First-principles data

At the HSE06-D3(BJ)//r2SCAN+rVV10 level, the reaction GeCl2(g) + Cl* → GeCl3* (insertion in a surface bond) at a surface Si atom on chlorine-terminated Si(001)-2×1 surface (2.36 nm² supercell) (remark: not checked against measurements) shows an intrinsic activation energy (adsorbed state to transition state) of 0.90 eV, an E$_{TS}$ relative to the separated reactants of 0.46 eV, a reverse barrier of 0.94 eV and an overall barrier E$_b$ (biggest climb from any state to a downstream state in the energy diagram) of 0.90 eV. According to rev-vdW-DF2//r2SCAN+rVV10, the reaction C6H5S* + H2 → PhSH + H* at a full inhibitor layer of benzenethiol (bound by PhSH + NH2* → C6H5S* + NH3; 3.4 per nm²) on amorphous Si$_3$N$_4$ with 4.3 NH$_2$ and 4.3 NH per 100 Å² of surface (1.16 nm² supercell) (remark: r2SCAN+rVV10 missed its lab check on layers' densities and losses; its edge-sharing tetrahedra may be unusually reactive; one patch of a glass that a learned potential made; the slab has a lower form) has a barrier height measured from the adsorbed state of 2.14 eV, a TS energy relative to separated reactants of 2.07 eV, a final-state energy with products adsorbed, relative to reactants at infinite separation of 0.28 eV, a reaction energy to the fully separated products, referenced to the separated reactants of 0.97 eV and a desorption energy E$_{des}$ of the gas-phase product of 0.69 eV. At the ωB97M-V//r2SCAN+rVV10 level, the reaction O-Hf(C5H5)(NMe2)2* + NH3 → O-Hf(C5H5)(NH2)(NMe2)* + HNMe2 (co-reactant's ligand exchange; following O-H* + HfCp(NMe2)3 → O-Hf(C5H5)(NMe2)2* + HNMe2; the grafted Hf is bonded to one O of the surface) on α-cristobalite SiO$_2$(101) with 4.9 single Si-OH groups per nm² (1.63 nm² surface cell) (remark: r2SCAN+rVV10 missed its lab check on barriers; a higher saddle may lie on the way; a lower path may exist) shows a ΔE‡ (from the adsorbed state) of 1.15 eV and a transition state energy with respect to the isolated reactants of 0.48 eV. According to r2SCAN+rVV10, the etch step (*Si)2(*SiCl)GeCl + HCl(g) → (*Si)2GeCl2 + *SiHCl (HCl breaking the Ge-Si dimer bond) on Si0.5Ge0.5(100)-(2×1), with one Cl on each dimer atom (at a site where one Ge atom starts bonded to Cl at 2.16, Si at 2.40, Si at 2.41, Si at 2.46 Å, 1.22 nm² cell) (remark: this method missed its lab check on barriers; one random arrangement of the alloy) has a barrier height measured from the adsorbed state of 1.67 eV, a TS energy relative to separated reactants of 1.50 eV, a reverse barrier of 1.34 eV and a largest cumulative energy rise between any state and a later one on the reaction pathway of 1.67 eV.